When thermal WSi2 ALD on WSi2(112) (tetragonal, Si-terminated) with the precursor W((CH3)3CN)2(N(CH3)2)2 followed by the co-reactant SiH3N(CH3)2 (doses: 10 Pa for 2 s then 100 Pa for 10 s, with 5 s purges) is calculated with a mean-field microkinetic model on rev-vdW-DF2 (worse than guessing on published processes) (remark: this model missed its lab check; growth from the precursor alone may be false; the model has no sink for the precursor's carbon, so any that stays limits growth; saturation is unsure, as dense layers rebuild the surface; no growth of WSi2, with solid Si3N4 favoured; that may be false, as this functional puts deposition too far uphill), the net Si growth per cycle (100 °C) is 0.00 atoms/nm², the net W growth per cycle (100 °C) is 0.00 atoms/nm², the net Si growth per cycle (200 °C) is 0.00 atoms/nm² and the net W growth per cycle (200 °C) is 0.00 atoms/nm².

We ran HSE on the point defect Mn_i in ferroelectric orthorhombic zirconium dioxide (remark: a lower state may be missing; this method missed its lab check on levels) and found that its emission width at 300 K (electron capture at charge +3) is 0.85 eV.

We ran transition-state theory on optB88-vdW//r2SCAN+rVV10 on the reaction Si(nPr)(OMe)3 → C6H15O3Si* + H* (by C-H scission; Si(nPr)(OMe)3 = trimethoxy(propyl)silane) on clean ruthenium (0001) surface (1.01 nm² cell, gas at 10 Pa) (remark: r2SCAN+rVV10 missed its lab check on sticking probabilities; with estimated vibrations) and found that its Arrhenius activation energy of the reaction from the adsorbed state (250 °C) is 0.53 eV, its log10 of the rate constant of the reaction from the adsorbed state in s⁻¹ (250 °C) is 5.9, its log10 of the reverse rate constant in s⁻¹ (250 °C) is 3.8 and its log10 of the reaction probability per collision (250 °C) is -0.2.

We ran r2SCAN+rVV10 on one He atom on free-standing pristine monolayer 1H-WSe2 (remark: r2SCAN+rVV10 missed its lab check on the few such cases measured; the top may be in a higher spin state) and found that its energy relative to the free gas (at the transition state for passing through) is 5.06 eV, its barrier to pass through the sheet from its physisorption well is 5.07 eV and its barrier from its well within the opening to the highest point of its way through is 0.33 eV.